At the DFT-HSE06 level, Ga2BN3 (Imm2) (at 2.5 GPa) shows an average electron effective mass of 0.31 m₀.
According to DFT-PBEsol, Al6 In1 Sb7 (R3) (remark: doubtful) has an average electron effective mass of 0.16 m₀.
According to r2SCAN+D3(BJ), monoclinic benzene (C6H6) (P21/c) (+1.5% biaxial strain in the (001) plane) has an average electron effective mass of 1.41 m₀.
According to HISS, Br1 La1 Ni1 O6 (P312) (remark: not the ground state) has an average electron effective mass of 0.91 m₀.
At the DFT-r2SCAN level, Mg1 Pb4 S3 Se2 (I4/mmm) shows an average electron effective mass of 0.32 m₀.
At the LAK level, Cs1 F3 Ge1 (R3c) (remark: doubtful) shows an average electron effective mass of 1.04 m₀.
According to DFT-r2SCAN, Cd3 Mg4 Mn1 S4 Te4 (Cm) (+1.5% uniaxial strain along [010]) has an average electron effective mass of 0.22 m₀.
According to DFT (LDA), O5 Ti1 W1 (C2/c) has an average electron effective mass of 0.64 m₀.
At the DFT-r2SCAN level, Bi1 Mo1 N3 (Ama2) (+1% uniaxial strain along [100]) shows an average electron effective mass of 0.41 m₀.
At the WC level, Mg3 N4 Pb1 Sr1 (Cm) (remark: doubtful: the gap is so narrow that the bands may be inverted) shows an average electron effective mass of 0.08 m₀.
At the DFT-r2SCAN level, Ag2 S2 Se2 Si1 Zn1 (C2) shows an average electron effective mass of 0.18 m₀.
According to r2SCAN+D3(BJ)-ATM, C6H4Br2O2Se (Pc) (at 0.5 GPa) (remark: doubtful) has an average electron effective mass of 1.06 m₀.